Calculated properties

Compound & Symmetry & System & Functional & Remark & Result \\
\hline
Pt2CuAl & No. 123 & Sn replacing Al (Sn_Al), 1 in 8 & DFT (LDA) & - & near-Fermi-level density of states (DOS, window half-width ≈ 0.4 eV) 0.216 states/eV per atom \\
AuAg4Sn & - & (010) film, about 9 Å thick (on the ordered crystal's own axes), with Ga for the outermost Sn & DFT-r2SCAN & doubtful & near-Fermi-level density of states (DOS, window half-width ≈ 0.2 eV) 0.382 states/eV per atom \\
Ga5AlN3As3(10-10) surface & No. 157 & 16.0 Å film & vdW-DF-cx & - & electron work function 4.25 eV \\
ZrCo2P2 & I4/mmm & - & DFT-HSE06 & doubtful: it includes the strain energy of another functional's geometry & E_f -0.90 eV/atom \\
SrCa3Zn & Cm & (010) surface, 6.2 Å film & MACE-MPA-0 (machine-learned potential) & - & surface energy γ 0.44 J m⁻² \\
La2RuPd & No. 225 & - & mBEEF & - & theoretical energy band gap 0.00 eV \\
Ti4GaC2 & No. 63 & neutral Ga-on-Ti antisite defect (Ga_Ti) (14-fold site), 42-atom cell, from the pure elements & DFT-r2SCAN & - & defect formation energy 1.89 eV \\
Ba3Au3In6SiGe2 & No. 42 & - & DFT-r2SCAN & - & near-Fermi-level density of states (DOS, window half-width ≈ 0.4 eV) 0.327 states/eV per atom; E_mix (ref. BaAuIn2Ge and BaAuIn2Si, both I4mm) 0.200 meV/atom \\
In4GaPAs4 & No. 8 & Sb replacing As (Sb_As) (site 4 of 4), 8.33% Sb & DFT-r2SCAN & - & theoretical max. energy gap near E_F 0.283 eV; theoretical energy of the lowest unoccupied state relative to the highest occupied state 0.283 eV \\
Ruddlesden-Popper Sr3Fe2O6(101) surface & No. 139 & 11.2 Å film & DFT-PBEsol & not the ground state & near-Fermi-level density of states (DOS, window half-width ≈ 0.2 eV) 0.346 states/eV per atom; degree of spin polarisation around E_F -65.78 %; maximum spin magnetic moment on a single atom 3.435 Bohr magnetons \\
Zr4CoGa & P4/mcc & (101) surface, 4.1 Å film & DFT-r2SCAN & - & electron work function 3.59 eV \\
Sc4C2F3 & P-3m1 & sheet, 1 layer & SevenNet-l3i5 (machine-learned potential) & doubtful: it includes the strain energy of another functional's geometry & E_f -2.13 eV/atom \\
Al2PN(010) surface & No. 8 & 5.2 Å film & PET-MAD-S 1.6 (machine-learned potential) & - & surface energy γ 1.21 J m⁻² \\
ScRhPt2 & No. 123 & Hf replacing Sc (Hf_Sc), 1 in 8 & DFT-r2SCAN & doubtful & substitution energy -0.35 eV \\
YNi3Tl2 & No. 65 & - & DFT-PBEsol & - & near-Fermi-level density of states (DOS, window half-width ≈ 0.4 eV) 0.906 states/eV per atom \\
Ca3Al4Sn2 & No. 157 & Ga replacing Sn (Ga_Sn), 1 in 6 & OFR2 & - & near-Fermi-level density of states (DOS, window half-width ≈ 0.4 eV) 0.326 states/eV per atom \\
BiInSb2Se6 & No. 8 & sheet, 2 layers & rVV10 & doubtful & directionally averaged hole effective mass (harmonic mean) 0.779 mₑ \\
La6In2CO & No. 225 & Si replacing C (Si_C), 1 in 4 & DFT-PBEsol & doubtful & substitution energy 1.18 eV \\
CdO & - & (101) film, about 10 Å thick & DFT-r2SCAN & - & theoretical energy band gap 1.14 eV \\
CaVAs2O8 & C2/m & (100) surface, 4.0 Å film & DFT-PBEsol & - & electron affinity χ 5.95 eV \\
CrMn2Si & No. 225 & Ti replacing Mn (Ti_Mn), 1 in 16 & SevenNet-0 (machine-learned potential) & - & substitution energy -0.15 eV \\
MgFeBi2O6 & No. 146 & Sc replacing Mg (Sc_Mg), 1 in 4 & r²SCAN+rVV10 & - & near-Fermi-level density of states (DOS, window half-width ≈ 0.4 eV) 0.070 states/eV per atom; degree of spin polarisation around E_F 0.58 %; total spin moment per cell 17 Bohr magnetons; maximum spin magnetic moment on a single atom 3.976 Bohr magnetons \\
Cu3BiS4 & No. 121 & neutral Bi vacancy (V_Bi), 32-atom cell, from the pure elements & vdW-DF3-opt1 & doubtful: it includes the strain energy of another functional's geometry & defect formation energy 2.55 eV \\
SrRh2SiGe & No. 107 & neutral Rh vacancy (V_Rh), 25-atom cell & OFR2 & - & near-Fermi-level density of states (DOS, window half-width ≈ 0.4 eV) 0.361 states/eV per atom \\
CdClI & - & F replacing Cl (F_Cl) in a sheet, 1 in 12 & DFT (LDA) & doubtful & ionisation energy 6.23 eV \\
Sc3S2(0001) surface & No. 167 & 11.7 Å film & DFT (LDA) & - & near-Fermi-level density of states (DOS, window half-width ≈ 0.2 eV) 1.006 states/eV per atom \\
Ta3Fe & No. 223 & neutral Ta-on-Fe antisite defect (Ta_Fe), 32-atom cell & BEEF-vdW & - & near-Fermi-level density of states (DOS, window half-width ≈ 0.4 eV) 0.840 states/eV per atom \\
Y6ZnTe3S2 & No. 12 & P replacing S (P_S), 1 in 6 & r²SCAN+SOC & doubtful: it includes the strain energy of another functional's geometry & substitution energy 0.62 eV \\
W2Ru3Ir3 & P-6m2 & - & DFT-r2SCAN & - & near-Fermi-level density of states (DOS, window half-width ≈ 0.4 eV) 0.516 states/eV per atom \\
Mo3ReS5Se3 & No. 8 & neutral S vacancy (V_S) (site 5 of 5), 24-atom cell & r²SCAN+rVV10 & - & near-Fermi-level density of states (DOS, window half-width ≈ 0.4 eV) 0.358 states/eV per atom \\
SrAg2Si2 & I4/mmm & Y substituting for Sr, 1 in 5 & DFT-r2SCAN & - & substitution energy -0.50 eV \\
RbNbI5Cl & No. 1 & - & DFT-HSE06 & - & theoretical energy band gap 1.31 eV \\